Task: estimate the PBE result for the (110) surface of KInS2 [I-42d] (5.1 Å film).
Answer: EA 2.36 eV